Compound	Space group	Method	Result	experiment
SnAg2BaTeS3	#1	r2SCAN+rVV10 shifted to the HSE06 gap	refractive index at 589 nm in a direction 34° from the a axis 2.70; index of refraction at 26° to the b-axis for a wavelength of 589 nm 2.93; principal refractive index at 589 nm (axis inclined 43° to c) 3.07	-
Rb5H4At	C2/m	r2SCAN+rVV10 shifted to the HSE06 gap	index of refraction along b at a wavelength of 589 nm 1.70; refractive index (589 nm, nearly ⊥ bc plane) 1.71; principal refractive index at 589 nm (axis inclined 4° to c) 1.73	-
C26H38Cl2N2O4Ru2	#2	r2SCAN+rVV10 shifted to the HSE06 gap	refractive index (589 nm, nearly ⊥ bc plane) 1.75; index of refraction at 41° to the b-axis for a wavelength of 589 nm 1.78; principal refractive index at 589 nm (axis inclined 22° to c) 1.85	-
wolframite-type W2ScNaO8	-	r2SCAN shifted to the HSE06 gap	index of refraction along b at a wavelength of 589 nm 2.09; principal refractive index at 589 nm (axis inclined 10° to c) 2.16; refractive index at 589 nm in a direction 11° from the a axis 2.17	-
CoEr2BaO5	#62	r2SCAN+U shifted to the HSE06 gap	a-axis refractive index at 589 nm 2.07; index of refraction along b at a wavelength of 589 nm 2.03; refractive index along the c axis at 589 nm 2.06	-
TiZrSr2O6	#99	r2SCAN shifted to the HSE06 gap	ordinary refractive index at 589 nm 2.12; refractive index along the c axis at 589 nm 2.11	-
VHg2RbBr8	#2	r2SCAN+rVV10 shifted to the HSE06 gap	index of refraction at 31° to the b-axis for a wavelength of 589 nm 1.96; refractive index at 589 nm in a direction 37° from the a axis 2.02; principal refractive index at 589 nm (axis inclined 54° to c) 2.17	-
PbCH5SBr3	#6	r2SCAN shifted to the HSE06 gap + SOC	principal refractive index at 589 nm (axis inclined 21° to c) 2.31; index of refraction along b at a wavelength of 589 nm 2.48; refractive index at 589 nm in a direction 16° from the a axis 2.48	-
NaAgGa2S4	I-4	r2SCAN shifted to the HSE06 gap	ordinary refractive index at 589 nm 2.38; refractive index along the c axis at 589 nm 2.31	-
V2MgO4	#15	r2SCAN+U shifted to the HSE06 gap	principal refractive index at 589 nm (axis inclined 36° to c) 2.07; refractive index at 589 nm in a direction 40° from the a axis 2.28; index of refraction at 38° to the b-axis for a wavelength of 589 nm 2.34	-
BiNaB2O5	#5	r2SCAN shifted to the HSE06 gap + SOC	index of refraction along b at a wavelength of 589 nm 1.77; principal refractive index at 589 nm (axis inclined 39° to c) 1.82; refractive index at 589 nm in a direction 38° from the a axis 1.91	-
WO3N2H4	#154	r2SCAN+U+rVV10 shifted to the HSE06 gap	ordinary refractive index at 589 nm 1.99; refractive index along the c axis at 589 nm 2.03	-
C16H19BrO3S	#2	r2SCAN+rVV10 shifted to the HSE06 gap	index of refraction at 36° to the b-axis for a wavelength of 589 nm 1.61; refractive index at 589 nm in a direction 50° from the a axis 1.82; principal refractive index at 589 nm (axis inclined 36° to c) 1.94	-
C10H10Cl2	#4	r2SCAN+rVV10 shifted to the HSE06 gap	index of refraction along b at a wavelength of 589 nm 1.78; refractive index at 589 nm in a direction 25° from the a axis 1.80; principal refractive index at 589 nm (axis inclined 13° to c) 1.87	-
VLiPO4	#63	r2SCAN+U shifted to the HSE06 gap	a-axis refractive index at 589 nm 1.73; index of refraction along b at a wavelength of 589 nm 1.74; refractive index along the c axis at 589 nm 1.78	-
ZnGeN2	I-42d	r2SCAN shifted to the HSE06 gap	ordinary refractive index at 589 nm 2.33; refractive index along the c axis at 589 nm 2.34	ZnGeN2 (Pna21): refractive index 2.34 (film, at 632.8 nm, in the basal plane, TM guided mode, assumed to be n_y), refractive index 2.46 (film, at 632.8 nm, along c, ellipsometry)
Sr4AlMoO8	Cmmm	r2SCAN+U shifted to the HSE06 gap	a-axis refractive index at 589 nm 2.22; index of refraction along b at a wavelength of 589 nm 2.11; refractive index along the c axis at 589 nm 2.19	-
Th2LiNa3Se6	#12	r2SCAN+rVV10 shifted to the HSE06 gap	index of refraction at 589 nm for light polarized perpendicular to the ab-plane 2.41; index of refraction along b at a wavelength of 589 nm 2.56; a-axis refractive index at 589 nm 2.56	-
W3CeRb2O12	#166	r2SCAN shifted to the HSE06 gap	ordinary refractive index at 589 nm 2.19; refractive index along the c axis at 589 nm 2.30	-
AlSr2HO3	#107	r2SCAN shifted to the HSE06 gap	ordinary refractive index at 589 nm 1.84; refractive index along the c axis at 589 nm 1.88	-
Na2TlPaTe4	P2/m	r2SCAN+rVV10 shifted to the HSE06 gap	refractive index (589 nm, nearly ⊥ bc plane) 3.01; index of refraction along b at a wavelength of 589 nm 3.53; principal refractive index at 589 nm (axis inclined 9° to c) 3.78	-
VNbGaO6	#102	r2SCAN+U shifted to the HSE06 gap	ordinary refractive index at 589 nm 2.40; refractive index along the c axis at 589 nm 2.45	-
Ac3CeRb3O8	#166	r2SCAN shifted to the HSE06 gap + SOC	ordinary refractive index at 589 nm 1.86; refractive index along the c axis at 589 nm 1.74	-
NaIBr4	#15	r2SCAN+rVV10 shifted to the HSE06 gap	principal refractive index at 589 nm (axis inclined 18° to c) 1.68; refractive index at 589 nm in a direction 11° from the a axis 2.72; index of refraction along b at a wavelength of 589 nm 2.84	-
Y2Mo3O12	P-421m	r2SCAN shifted to the HSE06 gap	ordinary refractive index at 589 nm 1.94; refractive index along the c axis at 589 nm 1.97	refractive index 2.043 (tetragonal, at 533 nm, along c)
CaMnOSe	Pca21	r2SCAN shifted to the HSE06 gap	a-axis refractive index at 589 nm 2.24; index of refraction along b at a wavelength of 589 nm 2.30; refractive index along the c axis at 589 nm 2.23	-
Ta3NdO9	#11	r2SCAN shifted to the HSE06 gap	principal refractive index at 589 nm (axis inclined 17° to c) 2.11; refractive index at 589 nm in a direction 20° from the a axis 2.19; index of refraction along b at a wavelength of 589 nm 2.22	-
TcS2O8	#15	r2SCAN+rVV10 shifted to the HSE06 gap	refractive index (589 nm, nearly ⊥ bc plane) 1.71; index of refraction along b at a wavelength of 589 nm 1.85; principal refractive index at 589 nm (axis inclined 6° to c) 2.00	-
Sc2YRb3Te6	#12	r2SCAN+rVV10 shifted to the HSE06 gap	index of refraction at 589 nm for light polarized perpendicular to the ab-plane 2.64; index of refraction along b at a wavelength of 589 nm 3.04; a-axis refractive index at 589 nm 3.04	-
IrCoSr2O6	#2	r2SCAN+U shifted to the HSE06 gap	principal refractive index at 589 nm (axis inclined 58° to c) 2.04; index of refraction at 12° to the b-axis for a wavelength of 589 nm 2.24; refractive index at 589 nm in a direction 35° from the a axis 2.20	-
Sn2Zn2K3Cs	#6	r2SCAN shifted to the HSE06 gap	refractive index at 589 nm in a direction 30° from the a axis 3.14; index of refraction along b at a wavelength of 589 nm 4.21; principal refractive index at 589 nm (axis inclined 48° to c) 4.67	-
Tl3Cs2Br5	#12	r2SCAN+rVV10 shifted to the HSE06 gap	index of refraction along b at a wavelength of 589 nm 1.93; index of refraction at 589 nm for light polarized perpendicular to the ab-plane 2.01; a-axis refractive index at 589 nm 2.03	-